Au adatom on free-standing 1L 1H-MoSe2 with a V_Mo + 3V_Se defect complex of adjacent sites, cut from the upper face, adsorbed state reached from the upper face, periodic substrate layer of 77 atoms by HSE06+rVV10 on r2SCAN+rVV10 geometries => top filled electronic level, measured from the vacuum level on the side where the atom sits -5.58 eV, lowest unoccupied level relative to vacuum on the atom side -4.66 eV
MnP-type NiSi in Pnma, Mo migration by the vacancy mechanism, path: the lowest for long-range travel along one line, on Ni's site, paired with a vacancy of Ni by r²SCAN (remark: a rival form or path lies close; not checked against measurements) => lowest principal value of the elastic dipole difference, saddle point minus orientation-averaged ground state (positive = expansive) 3.3 eV, intermediate principal component of the activation elastic dipole, saddle point minus orientation-averaged ground state (positive if it expands the crystal) 10.9 eV, largest eigenvalue of ΔPij = Pij(saddle) − ⟨Pij(ground state)⟩ averaged over orientations (positive for lattice expansion) 15.4 eV
cleavage of fluorine from surface-bound CF3CCHC(CF3)O, with CF3CCHC(CF2)O and F both staying adsorbed, on θ-CuAl2(001) terminated by aluminum by harmonic transition-state theory on optB88-vdW//rev-vdW-DF2 (remark: the same calculation in rev-vdW-DF2 missed its lab check on barriers) => 300 °C reverse rate constant per site at unit coverages, log10(k/s⁻¹) -8.7
Si(100)-(2×1), with one F on each dimer atom, etch step F2(g) → F (on a further Si) + F (on the site's neighbour Si and the site's own Sn), with the surface's Si-Sn (the named bond) parted (the first reaction of F2 near the Sn-Si back bond of (*Si)2SnF2; once the site has reacted with 1 F2; Sn in place of the reacting Si atom), 1.18 nm² cell by rev-vdW-DF2//r2SCAN+rVV10 (remark: r2SCAN+rVV10 missed its lab check on barriers; another bond may react more easily; the saddle may be that of another motion) => activation energy Ea with respect to the adsorbed reactant state 0.03 eV, E(TS) − E(separated reactants) -0.09 eV, reverse activation energy 5.56 eV, overall energy barrier (largest rise from any state to a later one) 0.03 eV
Si-doped tetragonal ZrO2 (P42/nmc) with 6.25% of the cation sites substituted, film constrained in plane to the (001) net of the polar phase, biaxially strained by -3%, own lowest-energy orientation, alloy modeled by one Zr30Si2O64 SQS by PBEsol (remark: not checked against measurements; the tetragonal cell is distorted, and is tetragonal only on average) => pseudocubic short-axis length 4.887 angstrom, intermediate pseudocubic lattice parameter 5.131 angstrom, largest pseudocubic lattice parameter 5.258 angstrom
a CuInP2S6-type monolayer of CuInP2S6, at +4% biaxial strain, uniform polarization reversal at fixed lattice by r2SCAN+rVV10 (remark: not checked against measurements) => switching barrier 250.68 meV per 10-atom cell
In3AlAs4 in P-43m, lanthanum replacing aluminum (La_Al), ordered alloy, chemical potentials referenced to the elemental phases by r2SCAN+rVV10 with HSE06 band edges (remark: not converged with the cell's size; not checked against measurements) => defect formation energy at mid-gap -0.46 eV, thermodynamically stable charge state at EF = E_VBM + Eg/2 0.00 e
freestanding (010)-oriented Hf0.5Zr0.5O2 thin film 6 cation layers thick, cut from the ferroelectric orthorhombic Pca2_1 phase, polarization along the c axis, alternating Hf/Zr layers, coverage of 3 H2O per 27 Å² on each surface by r2SCAN+rVV10 (remark: not checked against measurements) => cation Bader charge averaged over cation layer 1 on both sides (layer 1 = outermost) 2.68 e, cation Bader charge averaged over cation layer 2 on both sides (layer 1 = outermost) 2.67 e, cation Bader charge averaged over cation layer 3 on both sides (layer 1 = outermost) 2.67 e